Simulation summary

In5Ga2As7 [I-4m2, No. 119], V_As^0 (site 2 of 4), 28-atom supercell, referenced to the pure elements by SOGGA (remark: doubtful: it includes the strain energy of another functional's geometry) → defect formation enthalpy ΔHf 2.40 eV
NbWGeSi3 [P4mm, No. 99], V_Ge^0, 24-atom supercell, referenced to the pure elements by PBEsol → defect formation enthalpy ΔHf 2.94 eV
Ag9Zn2Ga [P4/mmm, No. 123], Zn_Ag^0 (site 4 of 4), 24-atom supercell, referenced to the pure elements by BEEF-vdW (remark: doubtful: it includes the strain energy of another functional's geometry) → defect formation enthalpy ΔHf -0.17 eV
Th2Zn17-type Y2Co17, V_Co^0 (10-fold site), Co-rich limit, 38-atom supercell by r2SCAN → defect formation enthalpy ΔHf 1.51 eV
La4Pt3Au [Pmm2], neutral Au-on-La antisite (next to 7 Pt), 32-atom cell, from the pure elements by BEEF-vdW (remark: doubtful: it includes the strain energy of another functional's geometry) → defect formation enthalpy ΔHf 1.30 eV
MgNi3B [Pm-3m, No. 221], Ni_Mg^0, 35-atom supercell, referenced to the pure elements by r2SCAN → defect formation enthalpy ΔHf 1.83 eV
Sc2Ru4GaAl [P4/mmm, No. 123], Ru_Sc^0 (site 1 of 2), 32-atom supercell, referenced to the pure elements by r2SCAN → defect formation enthalpy ΔHf 1.74 eV
Ti2MnTe6, V_Te^0 (next to 1 Mn and 2 Ti) in a sheet, 27-atom supercell, referenced to the pure elements by HSE06 (remark: doubtful: it includes the strain energy of another functional's geometry) → defect formation enthalpy ΔHf 1.18 eV
Ca3Ni2Zn2Sb4 [P-3m1, No. 164], V_Sb^0 (4-fold site), 33-atom supercell, referenced to the pure elements by PBEsol → defect formation enthalpy ΔHf 1.35 eV
ScPd14Ag [P4/mmm, No. 123], V_Pd^0 (site 4 of 5), 32-atom supercell, referenced to the pure elements by BEEF-vdW (remark: doubtful: it includes the strain energy of another functional's geometry) → defect formation enthalpy ΔHf 0.91 eV
ScIn4GaN6 [P3, No. 143], V_In^0 (site 1 of 2), 36-atom supercell, referenced to the pure elements by r2SCAN+rVV10 → defect formation enthalpy ΔHf 6.64 eV
BaMnS2O8 [R-3], neutral Cu interstitial, 36-atom cell, from the pure elements by r2SCAN+rVV10 (remark: doubtful: it includes the strain energy of another functional's geometry) → defect formation enthalpy ΔHf 4.42 eV